DFT results

Task: estimate the DFT-HSE06 result for a sheet of SnMn2S6 (C2/m, no. 12) (1 layer).
Answer: computed bandgap energy 1.12 eV

Q: What does DFT-r2SCAN give for the (10-10) face of GaCu2PdSc4 (R-3m, no. 166) (5.3 Å film)?
A: The electron work function is 3.44 eV.

Task: estimate the DFT-r2SCAN result for a Pd_Al center (next to 6 Al and 6 Co) in Al5Co2 (P6_3/mmc, no. 194) (1 in 20).
Answer: lattice parameter a 7.608 Å, c lattice constant 7.587 Å, mean dopant-site bond length (CN = 12) 2.574 Å and relative change in volume per atom 0.749 %

Task: estimate the PET-OMat-S (machine-learned potential) result for ordered Ba0.25Ca0.75Se (Imma, no. 74).
Answer: cell volume per atom 29.6 Å^3/atom

Task: estimate the WC result for Bi3Rh4PS4 (R3, no. 146).
Answer: electron band mass 0.62 mₑ

Q: What does evGW0@r2SCAN give for Cd7HgS4Se4 (P1)?
A: The computed max. energy gap near EF is 1.348 eV and the computed HOMO-LUMO gap is 1.348 eV.

Q: What does PBEsol+DMFT give for C substituting for N (next to 3 Cr and 3 Ti) in CrTi2ZrN4 (R3m) (1 in 16)?
A: The maximum PM-phase persistent d-shell moment is 2.247 μB and the max. d-shell μ_inst is 2.642 μB.

Task: estimate the DFT-PBEsol result for the (100) face of Cu3NiPt2 (C2/m, no. 12) (3.9 Å film).
Answer: electron work function 5.09 eV

Task: estimate the SCAN result for Cl substituting for O in MgHOF (Pnma) (1 in 8) (remark: doubtful: it includes the strain energy of another functional's geometry).
Answer: ΔE_sub 7.07 eV

Q: What does DFT-HSE06 give for the (110) face of Ni5ZrSc4 (P4/mmm, no. 123) (4.4 Å film)?
A: The electron work function is 3.23 eV.

Task: estimate the DFT (LDA) result for BiNiCe (F-43m, no. 216).
Answer: maximum local spin moment 0.652 μB

Q: What does DFT-PBEsol give for ordered In0.5Ga0.5Se0.125S0.125Te0.75 (Pm, no. 6)?
A: The DOS within ~0.4 eV of EF is 0.394 states/eV per atom and the E_mix (ref. In2Ga2SeTe3 and In2Ga2STe3, both R3m) is 0.428 meV atom⁻¹.

Task: estimate the DFT-HSE06 result for a Cl_Se center (site 1 of 2) in MoNb2Se2Te4 (P3m1, no. 156) (1 in 8) (remark: doubtful: the cells may differ in a second way, such as a distortion that only some of them made, so their differences needn't come from the stated change).
Answer: DOS within ~0.4 eV of EF 0.511 states/eV per atom

Task: estimate the DFT-r2SCAN result for a Hf_Ti center in In2Cu4MnTi (P4/mmm, no. 123) (1 in 4).
Answer: ΔE_sub -0.08 eV

Task: estimate the DFT-PBEsol result for a neutral Pt-on-Rh antisite in ScRh2PtB (P4/mmm) (30-atom cell, from the pure elements).
Answer: E_f 0.43 eV

Task: estimate the OFR2 result for Sb2AsSe2 (C2/m).
Answer: computed HOMO-LUMO gap 0.037 eV

Q: What does DFT (LDA) give for a sheet of Nb2PdS3Se3 (Cm, no. 8) (2 layers) (remark: doubtful)?
A: The electron work function is 5.52 eV.

Q: What does DFT-PBEsol give for the (001) face of spinel MnO2 (8.0 Å film) (remark: not the ground state)?
A: The net magnetization is 0.99 Bohr magnetons per atom.

Task: estimate the DFT-HSE06 result for the (001) surface of Rb2SbF5 (Cmcm) (6.8 Å film).
Answer: computed bandgap energy 4.99 eV

Q: What does MACE-MPA-0 (machine-learned potential) give for Ni3Pt3TiHf (Fmmm, no. 69)?
A: The Voigt–Reuss–Hill shear modulus is 106.6 GPa, the Young's modulus (Voigt–Reuss–Hill average) is 275.2 GPa, the ω_max(Γ) of the simulation cell is 231.2 cm-1, the E_mix (ref. Ti2Pt3Ni3 and Hf2Pt3Ni3, both Pmmm) is 9.696 meV atom⁻¹, the Poisson's ratio νH in the Hill approximation is 0.291 and the longitudinal wave speed cL in a polycrystal is 5.001 km/s.

Q: What does DFT-PBEsol give for the (101) face of AlPd2Zr3 (P4/mmm, no. 123) (11.7 Å film)?
A: The mean distance to the closest neighbouring atom is 2.804 Å, the separation of the film's two opposite outermost atomic planes is 11.13 Å and the shortest interatomic contact is 2.757 Å.

Task: estimate the DFT-PBEsol result for a Ge_Cu center in eta-carbide-type Cu2Ti4O (1 in 8).
Answer: DOS within ~0.4 eV of EF 0.848 states/eV per atom, net spin magnetization integrated over the cell 0.000 μB and maximum local spin moment 0.000 μB

Q: What does TM give for Ga2S3 (I4_1md, no. 109)?
A: The computed max. energy gap near EF is 2.807 eV and the computed HOMO-LUMO gap is 2.807 eV.
Experiment gives Ga2S3 (Cc) a band gap of 3.4 eV.

Task: estimate the DFT-HSE06 result for a neutral Al_In center (site 2 of 4) in Al2In2N3As (Pm, no. 6) (32-atom cell).
Answer: DOS within ~0.4 eV of EF 0.082 states/eV per atom